| compound | space group | method | result |
|---|---|---|---|
| Co5Rh | C2/m | r2SCAN | average Bader charge of Co 0.11 e; average Bader charge of Rh -0.53 e |
| Ta2Ru5As | Pbam | r2SCAN | mean Ta Bader volume 12.2 Å^3; mean Ru Bader volume 15.5 Å^3; mean As Bader volume 14.3 Å^3 |